Calculated properties

In2AlP2As (Cm) (+2% uniaxial strain along [010]) was studied in PBEsol, where its calculated energy band gap equals 0.89 eV.